DFT results

formula & space group & system & method & remark & result \\
\hline
wurtzite GaN & #186 & Ca replacing Ga neighboring B replacing Ga (Ca$_\text{Ga}$–B$_\text{Ga}$), net magnetization 1 μB (q = 0), 0 μB (q = -1) & HISS & such values missed their lab check & photoluminescence linewidth at 0 K for recombination of a conduction-band electron with the defect in charge state 0 0.44 eV; PL FWHM (0 K, hole capture, initial charge -1) 0.44 eV \\
ferroelectric orthorhombic HfO$_{2}$ & - & N replacing O (N$_\text{O}$), O site in a shell of 3 Hf, mean radius 2.10 Å, charge states +2 and +1 with net moments of 1 μB and 0 μB respectively, the +1 state being metastable & HSE06 & such values missed their lab check & photoluminescence linewidth at 0 K for recombination of a conduction-band electron with the defect in charge state +2 0.55 eV; PL FWHM (0 K, hole capture, initial charge +1) 0.54 eV \\
zinc-blende SiGe & F-43m & Au on Si's site, an ordered alloy, net spin 1 μB at charge 0 and 0 μB at charge -1 & HSE06 & the spin is unsure; such values missed their lab check & photoluminescence linewidth at 0 K for recombination of a conduction-band electron with the defect in charge state 0 0.10 eV; PL FWHM (0 K, hole capture, initial charge -1) 0.08 eV \\
bixbyite In$_{2}$O$_{3}$ & #206 & Te replacing O (Te$_\text{O}$), net magnetization 1 μB (q = +5), 0 μB (q = +4) & r²SCAN & one charge is never the lowest (negative U); it has rearranged away from the named sites; an unsure charge correction; one charge would lose its carrier to a band; such values missed their lab check & photoluminescence linewidth at 0 K for recombination of a conduction-band electron with the defect in charge state +5 0.43 eV \\